First-principles data

crystal, space group, case, functional, remark, result
gas-phase dissociative electron attachment e⁻ + BH(NEt2) → B(NEt2) + H⁻, -, -, ωB97M-V//ωB97X-D3(BJ), not checked against measurements, thermochemical onset at 0 K 2.08 eV
Ru(cyclo[C(C(CH3)2)CHCHC(CH3)CHCH]) adsorbed on Ru(0001), -, -, rev-vdW-DF2, -, Bader charge on the adsorbate (net) -0.36 e; adsorption-induced work function change at a coverage of one adsorbate per 1.59 nm² -1.21 eV; top harmonic vibrational frequency of the adsorbed species 3093 cm-1
elemental silicon, -, "B_Si-Li_i pair, charge 0, atom: Li with 1 B at 2.20 Å and 9 Si at 2.44 to 2.80 Å, part of the defect", PBEsol ΔSCF on r²SCAN geometries, "such values missed their lab check, which had only other elements; one k-point can split like atoms by about 0.3 eV", Li 1s core-level shift with respect to the lithium interstitial in the +1 charge state -0.59 eV
adsorbed Ir(CH2CHCH2)3 on Al/Ir-terminated IrAl(110), -, -, detailed balance with unit sticking on optB88-vdW//rev-vdW-DF2, the same calculation in rev-vdW-DF2 missed its lab check on binding energies, log10 k_des (s⁻¹) at 200 °C 10.5; log10 k_des (s⁻¹) at 300 °C 11.8; log10 k_des (s⁻¹) at 400 °C 12.7
dissociation of gaseous CuI2⁺ into CuI and I⁺, -, -, ωB97M-V//ωB97X-D3(BJ), "not checked against measurements; the double hybrid and the other functionals disagree; includes a large, rough spin-orbit shift; a ground state's spin is unsure", ΔE of dissociation at 0 K 3.15 eV
gas-phase dissociative ionization e⁻ + n-Si4H10 → Si2H5⁺ + Si2H5 + 2 e⁻, -, parent molecule: tetrasilane, CCSD(T)//ωB97X-D3(BJ), not checked against measurements, thermochemical onset at 0 K 10.79 eV
tetragonal (P42/nmc) HfO2 with Ce on 6.25% of the cation sites, -, "stress-free, one quasi-random Hf30Ce2O64 cell", PBEsol, not checked against measurements, mean high-frequency relative permittivity 5.37
a-Ta2O5 slab with 4.7 surface OH per nm², -, "reaction O-H* + HfCp2Me2 → O-Hf(C5H5)2Me* + CH4 (HfCp2Me2 = bis(cyclopentadienyl)dimethylhafnium), 1.27 nm² supercell, gas pressure 10 Pa", transition-state theory on ωB97M-V//r²SCAN+rVV10, r2SCAN+rVV10 missed its lab check on sticking probabilities; one patch of a glass that a learned potential made; the saddle covers only part of the step; the slab has a lower form, "log10 of the site-normalised net rate (s⁻¹) at 150 °C, parallel reactions not considered 4.1; log10 of the site-normalised net rate (s⁻¹) at 250 °C, parallel reactions not considered 4.1; log10 of the site-normalised net rate (s⁻¹) at 350 °C, parallel reactions not considered 4.0; log10 of the site-normalised net rate (s⁻¹) at 450 °C, parallel reactions not considered 3.7"
C2 on the (111) surface of rhodium precovered with 7.9 oxygen atoms per nm², -, slab area 1.01 × 10⁻¹⁴ cm² per cell, rev-vdW-DF2, "the layer rearranges into a higher form than its reference, and a lower one may exist; the search may have missed a lower arrangement of the layer", Bader charge on the adsorbate (net) -0.59 e; work-function difference between the surface with and without the adsorbate -0.03 eV; top harmonic vibrational frequency of the adsorbed species 1320 cm-1
zinc monoxide, "P63mc, no. 186", "prismatic SF lying in the (11-20) plane, one half-crystal displaced by 1/2[1-101] relative to the other", LDA on r²SCAN geometries, not checked against measurements, planar fault energy 548 mJ/m²
Σ57 (227)[1-10] symmetric tilt grain boundary in CsCl-type RhAl, -, -, r²SCAN, -, radius of the largest sphere that contains no nucleus 2.15 Å
(0001)-oriented wurtzite AlN between shorted (111)-oriented platinum electrodes, -, "t_FE = 6 cation layers, Pt (FCC) strained to match the FE, single domain, abrupt metal/FE interfaces", PBEsol with a finer k-mesh on r²SCAN+rVV10 geometries, the same calculation in r2SCAN+rVV10 missed its lab check; the film is so thin that its interfaces distort its middle; an electrode reconstructed; includes any change in the interface's bonding, switching-induced shift of the electron injection barrier (P away from minus toward the electrode) -0.04 eV
"InGaZnO4 (amorphous, quench rate = 270 K/ps)", -, "O atom (neighbours Ga at 1.82 Å (which has 4 O), In at 2.02 Å (6 O), Zn at 2.06 Å (5 O)), quenched, defect-free, sample ID 3, 1 eV broadening applied, energy calibrant: measured ZnO peak", LAK with a full core hole on r²SCAN geometries, such values missed their lab check; a learned potential made the glass, O K-edge absorption onset at a cross section of 0.25 Mb 531.71 eV; normalized first moment of the O K-edge XAS spectrum over 528–548 eV 538.48 eV; location of the 1st of 4 maxima in the O K-edge absorption cross-section 533.1 eV; O K-edge absorption peak energy (2nd of 4 peaks) 535.1 eV; O K-edge absorption peak energy (3rd of 4 peaks) 539.7 eV; O K-edge XAS peak position (4th of 4 peaks) 545.5 eV
"N,N'-dimethylacetamidine adsorbed on α-cristobalite SiO2(101) with 4.9 single silanols per nm²", -, "coverage 0.61 per nm², reacted: C4H11N2 (with H from the surface, unbound)", r²SCAN+rVV10, this method missed its lab check; other products may be lower, reactive adsorption energy relative to the gas-phase molecule (negative = exothermic) -1.35 eV
pair of neutral Li and Au atoms in vacuum, -, "unrestricted formalism, lowest electronic state obtained", scalar-relativistic r²SCAN, -, ⟨S**2⟩ at r = 0.9 Å 0.00; ⟨S**2⟩ at r = 1 Å 0.00; ⟨S**2⟩ at r = 1.1 Å 0.00; ⟨S**2⟩ at r = 1.2 Å 0.00; ⟨S**2⟩ at r = 1.3 Å 0.00; ⟨S**2⟩ at r = 1.4 Å 0.00
adlayer of NiCp on Ni-terminated δ-Ni2Si(100) (axes b < a < c), -, slab area 1.57 × 10⁻¹⁴ cm² per cell, rev-vdW-DF2, not checked against measurements; lies above a mixture of thinner and denser layers in rev-vdW-DF2, "average formation energy per adsorbate at a coverage of 1.9 nm⁻², relative to bulk Ni and gas-phase CH4 and H2 4.47 eV; average formation energy per adsorbate at a coverage of 5.1 nm⁻², relative to bulk Ni and gas-phase CH4 and H2 5.65 eV"
tetragonal (P4mm) PbTiO3(001) sandwiched between SrO-terminated SrRuO3(001) electrodes under short-circuit conditions, -, "17 cation planes thick, ending in TiO2, cubic perovskite SrRuO3 strained to fit the film, abrupt single-domain model, with Hf in place of all the outermost cations at its top interface, at the top electrode", spin-polarized r²SCAN+rVV10 on geometries relaxed without spin, "the same calculation in r2SCAN+rVV10 missed its lab check; sensitive to spin; a band edge is near the Fermi level in r2SCAN+rVV10, so carriers may spill into the film; carriers spilled into the film in r2SCAN+rVV10, so barriers and fields reflect a pinned band edge, not the interface; includes any change in the interface's bonding", switching-induced shift of the electron injection barrier (P away from minus toward the electrode) 0.70 eV
Si on Ga's site with added H near the interface of amorphous Al2O3 on amorphous InGaZnO4, -, 2.1 Å into the amorphous InGaZnO4 from interface 1, HSE06, one site in one model, total spin moment in charge state +2 0.00 Bohr magnetons
monoclinic ZrO2, P21/c, "Cl on O's site next to F on O's site, charge +2, on the O site with 3 Zr at 2.05 to 2.16 Å, atom: F with 3 Zr at 2.16 to 2.43 Å, 4 O at 2.54 to 2.63 Å and 1 Cl at 2.71 Å, part of the defect", HSE06 ΔSCF on r²SCAN geometries, "such values missed their lab check, which had only other elements", F 1s core-level binding energy shift relative to substitutional F on the O site in charge state +1 -0.12 eV
gas-phase dissociative ionization e⁻ + ZnEt2(py) → ZnEt(py)⁺ + C2H5 + 2 e⁻, -, py: pyridine, ωB97M-V//ωB97X-D3(BJ), not checked against measurements, thermochemical onset at 0 K 7.42 eV
the intermediate in the aqueous cleavage of the Ge-Ge bond of GeH2(GeH3)-GeH3 (a cluster model of germanium) by water, -, "3 further explicit waters, in pure water, direct path with no adduct; at this point: with the bond broken and a new group on the center", B3LYP-D4/C-PCM, -, d(Ge–Ge) for the bond to the leaving group 4.295 Å; Ge–O distance to the incoming group 1.905 Å; angle of the new bond relative to the bond to the leaving group 42 degrees
aqueous cleavage of the B-O bond of B(OH)2-OSi(OH)3 (a cluster model of borosilicate glass) by HO2⁻ (keeping its O-O bond), -, "3 additional explicit H₂O, etchant at 1 mol L⁻¹, associative reaction path", ωB97M-V/C-PCM//B3LYP-D4, this method missed its lab check, "G_rel of the reactant complex (RC) at 25 °C, with the infinitely separated reactants set to zero -22.4 kJ/mol; Gibbs energy of activation Δ‡G for TS1 measured from the isolated reactants (formation of the B-O bond, 25 °C) -2.9 kJ/mol; relative Gibbs energy of the intermediate adduct (25 °C, separated reactants taken as zero) -43.3 kJ/mol; Gibbs free energy of TS2 (B–O bond cleavage) relative to the separated reactants at 25 °C 5.0 kJ/mol; G(product complex) − G(separated reactants) at 25 °C -10.5 kJ/mol"
loss of F⁻ from AlFBr2 on gas-phase electron attachment to leave neutral AlBr2, -, -, PBE0-D3(BJ)//ωB97X-D3(BJ), not checked against measurements, thermochemical onset at 0 K 3.03 eV
sp²-bonded a-BN, -, "one Kr atom, TS geometry, diffusion bottleneck of a single cell, ring with 7 B and 7 N, center 1.55 Å from the nearest atom of the guest-free host, shortest contact d(Kr–B) = 2.43 Å", r²SCAN+rVV10, the glass is a bond-switching model; bonds of the glass change, net atomic charge on Kr (Bader) 0.01 e; largest single-atom displacement of the glass network 1.12 Å; ΔE_strain of the amorphous host 2.14 eV
cubic Laves phase Rh2La, -, r2SCAN-optimized geometry, PBEsol + Boltzmann transport with a constant mean free path, the same calculation in r2SCAN missed its lab check, apparent Hall density at T = 295 K based on the magnitude of the average R_H 2.73 ×10²² cm⁻³; μ_H/λ at 295 K (mean free path λ in nm) 1.26 cm² V⁻¹ s⁻¹
single Hf dopant replacing a host atom 4.6 Å under the W(100) surface, -, -, BEEF-vdW on rescaled rev-vdW-DF2 geometries, the same calculation in rev-vdW-DF2 missed its lab check on pure metals, "ΔE_sub (Hf from Hf(s), W to W(s)) 0.20 eV"
Hf0.5Zr0.5O2 in the polar orthorhombic Pca2_1 phase, -, "(001) thin film, in-plane biaxial strain -2%, one Hf16Zr16O64 quasirandom supercell, homogeneous ferroelectric switching along the polar/spacer layer-exchange path", LDA, not checked against measurements, activation barrier for ferroelectric switching 57.0 meV per formula unit; spontaneous polarization P_s (half the switched charge along c) 62.1 μC/cm2
gas-phase dissociation Sn(acac)2⁺ → Sn(acac)⁺ + acac, -, acac: acetylacetonato, ωB97M-V//ωB97X-D3(BJ), not checked against measurements, ΔE of dissociation at 0 K 1.70 eV
Al adatom on Li-terminated L12 Al3Li(100), -, lowest-energy surface reconstruction found within the (1×1) cell, r²SCAN + transition-state theory with r²SCAN vibrations, this method missed its lab check on pure metals' adatoms; its lowest form is Al on Li's site plus Li adatom; may not be converged with the cell's size; this form of the face wouldn't be stable in equilibrium, "log10 of the defect diffusion coefficient in cm²/s at 300 °C -3.4; log10(δD_s / cm³ s⁻¹) at 100 °C, stoichiometric crystal -15.3; log10(δD_s / cm³ s⁻¹) at 300 °C, stoichiometric crystal -12.8; log10(δD_s / cm³ s⁻¹) at 400 °C, stoichiometric crystal -12.1"
gas-phase reaction BMeCl2 → BCl2 + Me, -, -, PBE0-D3(BJ), -, "interatomic distance from boron to the carbon atom of the leaving ligand in the reactant 1.551 Å; total Mayer-Wiberg bond order to the leaving ligand 1.04; relaxed force constant of the bond that breaks 396 N/m; atoms-in-molecules (AIM) charge on the leaving ligand in the reactant -0.61 e; bond snapping energy (electronic, unrelaxed fragments) 492 kJ/mol"
an N dangling bond (backed by three Ga) near the interface of Si3N4 on the polar faces of GaN, -, "1.0 Å into the GaN from interface 2, the N face, (000-1), of GaN against Si3N4, total charge 0, reaction: among the atoms of N• + H2, a step that breaks N-Si and forms N-H and Si-N", RPBE, one path at one site in one model; a more direct path may be much lower; not checked against measurements, energy at the top of the minimum-energy path relative to the unreacted neutral dangling bond and isolated H2 1.09 eV
the gas-phase dissociative ionization e⁻ + GaEtCl2 → GaCl2⁺ + C2H5 + 2 e⁻, -, -, r²SCAN-D4//ωB97X-D3(BJ), not checked against measurements, thermochemical onset at 0 K 11.04 eV